Calculated properties

We ran RPBE//r2SCAN+rVV10 on the reaction Cu(PMe3)* + PMe3(g) → Cu(PMe3)2* at a top Cu atom (originally bonded to 3 Cl) on CuCl (110) (simulation cell with a 1.60 nm² cross-section parallel to the surface) (remark: not checked against measurements; a state may be metastable; the whole slab distorted, so it may not be the real surface) and found that its reaction energy of the ligand's uptake is -0.15 eV.
When the reaction In(CF3COO)* + F* + CF3COOH(g) → In(CF3COO)2* + HF(g) at a top In atom (originally bonded to 6 F) on InF3(01-12) (1.17 nm² cell) is calculated with r2SCAN+rVV10 (remark: not checked against measurements; a state may be metastable), the reaction energy of the ligand's uptake is -0.11 eV.
When the reaction In(N2H4)* + N2H4(g) → In(N2H4)2* at a top In atom (originally bonded to 3 O and 3 F) on F-terminated bixbyite In₂O₃(111) (3.4 F nm⁻²) (simulation cell with a 1.78 nm² cross-section parallel to the surface) is calculated with r2SCAN+rVV10 (remark: not checked against measurements; a state may be metastable), the reaction energy of the ligand's uptake is 0.26 eV.
We ran RPBE//r2SCAN+rVV10 on the reaction Sn* + PEt3(g) → Sn(PEt3)* at a top Sn atom (originally bonded to 6 F) on SnF₄ (001) (simulation cell with a 1.65 nm² cross-section parallel to the surface) (remark: not checked against measurements; a state may be metastable) and found that its reaction energy of the ligand's uptake is -1.58 eV.
We ran ωB97M-V//r2SCAN+rVV10 on the reaction Hf* + F* + NH3(g) → Hf(NH2)* + HF(g) at a top Hf atom (originally bonded to 6 F) on HfF₄ (100) (simulation cell with a 1.52 nm² cross-section parallel to the surface) (remark: not checked against measurements) and found that its reaction energy of the ligand's uptake is 0.70 eV.
We ran rev-vdW-DF2//r2SCAN+rVV10 on the reaction La* + N2H4(g) → La(N2H4)* at a top La atom (originally bonded to 8 Cl) on LaCl₃ (101̄0) (simulation cell with a 1.96 nm² cross-section parallel to the surface) (remark: not checked against measurements) and found that its reaction energy of the ligand's uptake is -1.17 eV.
When the reaction Mg(dmae)* + F* + Hdmae(g) → Mg(dmae)2* + HF(g) (dmae = 2-dimethylaminoethoxide) at a top Mg atom (originally bonded to 5 F) on MgF2(110) (1.58 nm² cell) is calculated with ωB97M-V//r2SCAN+rVV10 (remark: not checked against measurements; a state may be metastable), the reaction energy of the ligand's uptake is 0.07 eV.
When the reaction Al* + F* + Sn(acac)2(g) → Al(acac)* + SnF(acac)(g) at a top Al atom (originally bonded to 6 F) on α-AlF₃(011̄2) at the hexacoordinated surface site (simulation cell with a 1.92 nm² cross-section parallel to the surface) is calculated with r2SCAN+rVV10 (remark: not checked against measurements), the reaction energy of the ligand's uptake is -1.48 eV.
We ran r2SCAN+rVV10 on the reaction Sn* + iPrOH(g) → Sn(OiPr)* + H* (on O) at a top Sn atom (originally bonded to 5 O) on pristine rutile SnO₂(110) (simulation cell with a 1.29 nm² cross-section parallel to the surface) (remark: not checked against measurements; a state may be metastable; sensitive to the slab's thickness) and found that its reaction energy of the ligand's uptake is -2.22 eV.
We ran r2SCAN+rVV10 on the reaction Cu(CNCH3)* + CNCH3(g) → Cu(CNCH3)2* at a top Cu atom (originally bonded to 4 Cl) on CuCl₂ (001) (simulation cell with a 1.67 nm² cross-section parallel to the surface) (remark: not checked against measurements; a lower magnetic state may exist; a state may be metastable; a structure isn't fully relaxed; another spin state is close in energy; includes a change of distant moments; its electronic state is in doubt) and found that its reaction energy of the ligand's uptake is -0.74 eV.
When the reaction Zr* + CH3CN(g) → Zr(CH3CN)* at the added Zr atom (originally bonded to 6 F) on β-ZrF₄(100) with one added ZrF₄ unit (simulation cell with a 1.54 nm² cross-section parallel to the surface) is calculated with RPBE//r2SCAN+rVV10 (remark: not checked against measurements), the reaction energy of the ligand's uptake is -1.00 eV.
When the reaction Zr(OH)3* + F* + H2O(g) → Zr(OH)4* + HF(g) at a top Zr atom (originally bonded to 6 F) on β-ZrF₄(100) surface (simulation cell with a 1.54 nm² cross-section parallel to the surface) is calculated with ωB97M-V//r2SCAN+rVV10 (remark: not checked against measurements), the reaction energy of the ligand's uptake is 0.46 eV.
When the reaction Si(HCOO)* + HCOOH(g) → Si(HCOO)2* + H* (on O) at a top Si atom (originally bonded to 4 O) on amorphous SiO₂ at a free-OH density of 1.4 nm⁻² (simulation cell with a 1.45 nm² cross-section parallel to the surface) is calculated with ωB97M-V//r2SCAN+rVV10 (remark: not checked against measurements; a state may be metastable; another Si also takes a fifth neighbour, which the equation doesn't show; one patch of a glass that a learned potential made; the site is in a strained three-membered ring; the surface is metastable, as it has a lower form), the reaction energy of the ligand's uptake is -0.60 eV.
We ran RPBE//r2SCAN+rVV10 on the reaction CaBr* + F* + SiBr4(g) → CaBr2* + SiFBr3(g) at a top Ca atom (originally bonded to 7 F) on CaF₂ (111) (simulation cell with a 1.52 nm² cross-section parallel to the surface) (remark: not checked against measurements; a state may be metastable) and found that its reaction energy of the ligand's uptake is -0.33 eV.
When the reaction Ti(acnac)* + Hacnac(g) → Ti(acnac)2* + H* (on O) (acnac = 4-iminopent-2-en-2-olate) at a top Ti atom (originally bonded to 5 O) on pristine rutile TiO₂(110) (simulation cell with a 1.15 nm² cross-section parallel to the surface) is calculated with ωB97M-V//r2SCAN+rVV10 (remark: not checked against measurements; a state may be metastable; crowded by its periodic images; sensitive to the slab's thickness), the reaction energy of the ligand's uptake is -0.50 eV.
We ran rev-vdW-DF2//r2SCAN+rVV10 on the reaction Hf(CH3COO)3* + F* + CH3COOH(g) → Hf(CH3COO)4* + HF(g) at a top Hf atom (originally bonded to 6 F; already out on the surface, 6.3 Å from its lattice site) on fluorinated (1̄11)-oriented slab of monoclinic HfO₂ with 18.3 × 10¹⁴ fluorine atoms per cm² (reconstructed surface, 1.31 nm² cell) (remark: not checked against measurements; crowded by its periodic images; includes a rearrangement of the surface; the surface has many rebuilt forms, and lower ones may exist; the surface is metastable, as it has a lower form) and found that its reaction energy of the ligand's uptake is -0.09 eV.
When the reaction CaCl2(NH3)* + NH3(g) → CaCl2(NH3)2* at a top Ca atom (originally bonded to 5 O) on clean (100) surface of CaO (simulation cell with a 1.37 nm² cross-section parallel to the surface) is calculated with rev-vdW-DF2//r2SCAN+rVV10 (remark: not checked against measurements; a state may be metastable), the reaction energy of the ligand's uptake is -0.45 eV.
When the reaction GaCl3* + CH3CN(g) → GaCl3(CH3CN)* at a top Ga atom (originally bonded to 3 O) on bare β-Ga2O3(010) (1.37 nm² cell) is calculated with RPBE//r2SCAN+rVV10 (remark: not checked against measurements; a state may be metastable; the surface is metastable, as it has a lower form), the reaction energy of the ligand's uptake is 0.06 eV.
When the reaction Ga(HCOO)* + Cl* + HCOOH(g) → Ga(HCOO)2* + HCl(g) at a top Ga atom (originally bonded to 3 N and 2 Cl) on (0001) surface of GaN with an Cl : top-Ga ratio of 3 : 4 (simulation cell with a 1.05 nm² cross-section parallel to the surface) is calculated with HSE06-D3(BJ)//r2SCAN+rVV10 (remark: not checked against measurements; a state may be metastable; the polar slab has an unscreened field), the reaction energy of the ligand's uptake is 3.38 eV.
When the reaction AlCl3* + PEt3(g) → AlCl3(PEt3)* at a top Al atom (originally bonded to 3 O) on bare alpha-Al₂O₃(0001) (simulation cell with a 1.37 nm² cross-section parallel to the surface) is calculated with ωB97M-V//r2SCAN+rVV10 (remark: not checked against measurements; a state may be metastable), the reaction energy of the ligand's uptake is 0.93 eV.
When the reaction Sc* + F* + CH3COOH(g) → Sc(CH3COO)* + HF(g) at a top Sc atom (originally bonded to 5 F) on fivefold site of ScF₃(100) (simulation cell with a 1.62 nm² cross-section parallel to the surface) is calculated with r2SCAN+rVV10 (remark: not checked against measurements; includes a rearrangement of the surface), the reaction energy of the ligand's uptake is -0.83 eV.
When the reaction Zn(OCH3)* + F* + CH3OH(g) → Zn(OCH3)2* + HF(g) at the added Zn atom (originally bonded to 5 F) on ZnF2(110) with one added ZnF2 unit (1.65 nm² cell) is calculated with ωB97M-V//r2SCAN+rVV10 (remark: not checked against measurements), the reaction energy of the ligand's uptake is 0.17 eV.
When the reaction Li* + PEt3(g) → Li(PEt3)* at a top Li atom (originally bonded to 5 F) on LiF (100) (simulation cell with a 1.18 nm² cross-section parallel to the surface) is calculated with r2SCAN+rVV10 (remark: not checked against measurements), the reaction energy of the ligand's uptake is -0.56 eV.
When the reaction Ge(acac)2* + Hacac(g) → Ge(acac)3* + H* (on O) at a top Ge atom (originally bonded to 5 O) on bare rutile GeO2(110) (1.43 nm² cell) is calculated with r2SCAN+rVV10 (remark: not checked against measurements; a state may be metastable; crowded by its periodic images; sensitive to the slab's thickness), the reaction energy of the ligand's uptake is -1.61 eV.
When the reaction CuCl2* + PMe3(g) → CuCl2(PMe3)* at a top Cu atom (originally bonded to 3 O) on clean (111) surface of CuO (simulation cell with a 1.39 nm² cross-section parallel to the surface) is calculated with rev-vdW-DF2//r2SCAN+rVV10 (remark: not checked against measurements; a state may be metastable; its electronic state is in doubt; r2SCAN+rVV10 distorts this crystal's cell), the reaction energy of the ligand's uptake is -1.02 eV.
We ran HSE06-D3(BJ)//r2SCAN+rVV10 on the reaction Ga* + F* + C2H6(g) → Ga(C2H5)* + HF(g) at a top Ga atom (originally bonded to 5 F) on amorphous-state GaF₃ (simulation cell with a 1.39 nm² cross-section parallel to the surface) (remark: not checked against measurements; one site of one small amorphous model) and found that its reaction energy of the ligand's uptake is 0.23 eV.
When the reaction Fe(CH3CN)* + CH3CN(g) → Fe(CH3CN)2* at a top Fe atom (originally bonded to 5 Cl) on FeCl₂ (101̄4) (simulation cell with a 1.50 nm² cross-section parallel to the surface) is calculated with r2SCAN+rVV10 (remark: not checked against measurements), the reaction energy of the ligand's uptake is -0.54 eV.
We ran rev-vdW-DF2//r2SCAN+rVV10 on the reaction Y(OCH3)* + CH3OH(g) → Y(OCH3)2* + H* (on O) at a top Y atom (originally bonded to 5 O) on (111)-oriented bixbyite Y₂O₃ with a clean surface (simulation cell with a 1.94 nm² cross-section parallel to the surface) (remark: not checked against measurements; a state may be metastable) and found that its reaction energy of the ligand's uptake is -1.60 eV.
When the reaction NiCl2(N2H4)* + N2H4(g) → NiCl2(N2H4)2* at the added Ni atom (originally bonded to 3 Ni) on adatom-bearing Ni(111) (simulation cell with a 1.30 nm² cross-section parallel to the surface) is calculated with rev-vdW-DF2//r2SCAN+rVV10 (remark: not checked against measurements; a state may be metastable), the reaction energy of the ligand's uptake is -1.16 eV.
When the reaction Cu* + pyridine(g) → Cu(py)* (py = pyridine) at a top Cu atom (originally bonded to 3 Br) on CuBr(110) (1.78 nm² cell) is calculated with RPBE//r2SCAN+rVV10 (remark: not checked against measurements; the whole slab distorted, so it may not be the real surface), the reaction energy of the ligand's uptake is -0.31 eV.
When the reaction Mn* + Cl* + H2O(g) → Mn(OH)* + HCl(g) at a top Mn atom (originally bonded to 5 Cl) on MnCl₂ (101̄4) (simulation cell with a 1.58 nm² cross-section parallel to the surface) is calculated with ωB97M-V//r2SCAN+rVV10 (remark: not checked against measurements), the reaction energy of the ligand's uptake is 0.35 eV.
When the reaction Co* + Cl* + H2(g) → CoH* + HCl(g) at the added Co atom (originally bonded to 4 Cl) on (101̄4) CoCl₂ with one additional CoCl₂ unit (simulation cell with a 1.49 nm² cross-section parallel to the surface) is calculated with rev-vdW-DF2//r2SCAN+rVV10 (remark: not checked against measurements; its electronic state is in doubt), the reaction energy of the ligand's uptake is 0.86 eV.